DFT results

[HSE06-D3(BJ)//r2SCAN+rVV10] (101) face of α-cristobalite (SiO₂) bearing 4.9 single silanols (≡Si–OH) per square nanometre, reaction O-H* + Ti(C5Me5)(OMe)3 → O-Ti(C5Me5)(OMe)2* + MeOH (first ligand exchange), slab area 1.63 nm² per cell (remark: r2SCAN+rVV10 missed its lab check on barriers): forward barrier from the adsorbed state = 0.39 eV, energy of the transition state with respect to the infinitely separated reactants = -0.95 eV, reverse energy barrier from the product state before desorption = 0.64 eV, overall E_a (max. rise from any state to a later state, incl. desorption) = 0.39 eV